Simulation summary

When thermal atomic layer deposition of PtSi from sequential PtF₆ and SiH₂Cl₂ pulses on the silicon-terminated PtSi(011) surface (lattice parameters b < a < c) (doses: 10 Pa for 2 s then 100 Pa for 10 s, with 5 s purges) is calculated with a mean-field microkinetic model on rev-vdW-DF2 (worse than guessing on published processes) (remark: this model missed its lab check; saturation is unsure, as dense layers rebuild the surface; no growth of PtSi; that may be false, as this functional puts deposition too far uphill; not yet steady), the net growth per cycle (GPC) of Pt at 400 °C is -0.010 atoms/nm² and the net growth per cycle (GPC) of Si at 400 °C is -0.010 atoms/nm².